DFT results

When near-interface V_N, Si₃N₄ on the polar faces of GaN (1.4 Å from the N-face GaN (000-1) interface (interface 2) into the amorphous Si₃N₄) is calculated with r2SCAN meta-GGA (remark: one site in one model; shallow levels aren't counted), the most stable defect charge state with the Fermi energy at the valence-band maximum of GaN is 1 e and the favored charge state under n-type-limit conditions, EF = EC of GaN is -1 e.
We ran TASK on Si on Ga's site with added H near the interface of Al2O3 on GaN(0001) (0.9 Å deep in GaN, interface 1, Ga-face (0001) GaN/Al₂O₃) (remark: one site in one model; shallow levels aren't counted; the passivant doesn't stay bonded at the defect) and found that its most stable defect charge state with the Fermi energy at the valence-band maximum of GaN is 2 e and its favored charge state under n-type-limit conditions, EF = EC of GaN is 0.00 e.
We ran r2SCAN meta-GGA on Ge on Ga's site with added H near the interface of SiO2 on the polar faces of GaN (3.2 Å deep in GaN, interface 1, Ga-face (0001) GaN/SiO₂) (remark: one site in one model; shallow levels aren't counted) and found that its most stable defect charge state with the Fermi energy at the valence-band maximum of GaN is 2 e and its favored charge state under n-type-limit conditions, EF = EC of GaN is 1 e.
We ran TASK on C_N near the pseudomorphic Al₀.₂₅Ga₀.₇₅N/GaN(0001) heterointerface (4.2 Å deep in GaN, interface 1, Ga-face (0001) GaN/Al₀.₂₅Ga₀.₇₅N) (remark: one site in one model; shallow levels aren't counted) and found that its most stable defect charge state with the Fermi energy at the valence-band maximum of GaN is 0.00 e and its favored charge state under n-type-limit conditions, EF = EC of GaN is -1 e.